With rev-vdW-DF2 with HSE06 band edges, we obtain for silver on the hafnium site (Ag(Hf)) in ordered Hf₀.₅Zr₀.₅O₂ in Cmmm (chemical potentials referenced to the elemental phases) (remark: not checked against measurements) a defect formation energy at mid-gap of 10.29 eV and a preferred defect charge q with the electron chemical potential at mid-gap of -3 e.
With r2SCAN+rVV10 with HSE06 band edges, we obtain for the platinum interstitial (Ptᵢ) in BiSbTe₃ in P2/m (ordered compound, μ_i set to the pure elements) (remark: an unsure finite-size correction; a lower state may be missing; not checked against measurements) a defect formation energy at mid-gap of 0.57 eV and a preferred defect charge q with the electron chemical potential at mid-gap of 0.00 e.
Calculations on Rh on La's site in rhombohedral LaAlO3 in R-3c (with the pure elements as reservoirs) with r2SCAN with HSE06 band edges (remark: not checked against measurements) yield a defect formation energy at mid-gap of 9.92 eV and a preferred defect charge q with the electron chemical potential at mid-gap of -1 e.
Calculations on erbium on the gallium site (Er(Ga)) in luzonite Ga₀.₇₅Al₀.₂₅As (ordered compound, μ_i set to the pure elements) with HSE06 hybrid DFT (remark: the guest's 4f shell is frozen; not checked against measurements) yield a defect formation energy at mid-gap of -0.37 eV, a preferred defect charge q with the electron chemical potential at mid-gap of 0.00 e and a formation energy (charge 0, Fermi level at VBM) of -0.37 eV.
With r2SCAN with HSE06 band edges, we obtain for barium on the tantalum site (Ba(Ta)) in ferroelectric lithium tantalate in R3c (under the most favourable growth conditions for the dopant, Δμ_Ba = -5.92 eV and Δμ_Ta = -8.51 eV relative to the elemental phases) (remark: not converged with the cell's size; not checked against measurements) a defect formation energy at mid-gap of 4.79 eV.
Calculations on La on Al's site in InAl3As4 in P-43m (an ordered alloy, with the pure elements as reservoirs) with rev-vdW-DF2 with HSE06 band edges (remark: not converged with the cell's size; not checked against measurements) yield a defect formation energy at mid-gap of 0.40 eV and a preferred defect charge q with the electron chemical potential at mid-gap of 0.00 e.
Calculations on tungsten on the indium site (W(In)) in ordered In₀.₂₅Al₀.₇₅P in P4̄3m (ordered compound, μ_i set to the pure elements) with r2SCAN with HSE06 band edges (remark: not checked against measurements) yield a defect formation energy at mid-gap of 2.70 eV and a preferred defect charge q with the electron chemical potential at mid-gap of 1 e.
With rev-vdW-DF2 with HSE06 band edges, we obtain for the gold interstitial (Auᵢ) in wurtzite beryllium oxide (chemical potentials referenced to the elemental phases) (remark: a lower state may be missing; not checked against measurements) a defect formation energy at mid-gap of 12.47 eV and a preferred defect charge q with the electron chemical potential at mid-gap of 1 e.
With r2SCAN+rVV10 with HSE06 band edges, we obtain for sodium on the cadmium site (Na(Cd)) in ordered Mg₀.₇₅Cd₀.₂₅Te in P4̄3m (ordered compound, μ_i set to the pure elements) (remark: not checked against measurements) a defect formation energy at mid-gap of -0.18 eV and a preferred defect charge q with the electron chemical potential at mid-gap of -1 e.
Calculations on magnesium on the germanium site (Mg(Ge)) in ordered GeSe₀.₂₅S₀.₇₅ in P1̄ (ordered alloy, 2i site 3-fold coordinated by S, average bond length 2.44 Å, elemental reservoirs) with r2SCAN+rVV10 with HSE06 band edges (remark: not checked against measurements) yield a defect formation energy at mid-gap of -1.97 eV and a preferred defect charge q with the electron chemical potential at mid-gap of 0.00 e.
Calculations on gold on the titanium site (Au(Ti)) in rhombohedral barium titanate (chemical potentials referenced to the elemental phases) with rev-vdW-DF2 with HSE06 band edges (remark: not checked against measurements) yield a defect formation energy at mid-gap of 10.76 eV and a preferred defect charge q with the electron chemical potential at mid-gap of -1 e.
With rev-vdW-DF2 with HSE06 band edges, we obtain for interstitial Pt in Al7BN8 in Cm (an ordered alloy, with the pure elements as reservoirs) (remark: a lower state may be missing; not checked against measurements) a defect formation energy at mid-gap of 3.67 eV and a preferred defect charge q with the electron chemical potential at mid-gap of 0.00 e.
With HSE06 hybrid DFT, we obtain for Cr on Mg's site in MgZnSe2 in P-4m2 (an ordered alloy, with the pure elements as reservoirs) (remark: a hybrid suits this metal reservoir poorly; not checked against measurements) a defect formation energy at mid-gap of 1.68 eV, a preferred defect charge q with the electron chemical potential at mid-gap of 0.00 e, a formation energy (charge +1, Fermi level at VBM) of 0.92 eV, a formation energy (charge 0, Fermi level at VBM) of 1.68 eV and a formation energy (charge -1, Fermi level at VBM) of 4.24 eV.
With HSE06 hybrid DFT, we obtain for rhodium on the cerium site (Rh(Ce)) in cubic ceria (chemical potentials referenced to the elemental phases) (remark: a hybrid suits this metal reservoir poorly; not checked against measurements) a defect formation energy at mid-gap of 11.81 eV, a preferred defect charge q with the electron chemical potential at mid-gap of 0.00 e, a formation energy (charge +6, Fermi level at VBM) of 3.31 eV, a formation energy (charge +5, Fermi level at VBM) of 4.11 eV, a formation energy (charge +4, Fermi level at VBM) of 5.15 eV and a formation energy (charge 0, Fermi level at VBM) of 11.81 eV.
With rev-vdW-DF2 with HSE06 band edges, we obtain for Pb on As's site in alpha-As2Te3 in C2/m (on the 4i site with 3 Te neighbours at a mean 2.67 Å, with the pure elements as reservoirs) (remark: not checked against measurements) a defect formation energy at mid-gap of -0.38 eV and a preferred defect charge q with the electron chemical potential at mid-gap of -1 e.
With rev-vdW-DF2 with HSE06 band edges, we obtain for bismuth on the carbon site (Bi(C)) in Si₂CN₄ (silicon carbodiimide nitride) in Aea2 (chemical potentials referenced to the elemental phases) (remark: not converged with the cell's size; not checked against measurements) a defect formation energy at mid-gap of 3.55 eV and a preferred defect charge q with the electron chemical potential at mid-gap of -1 e.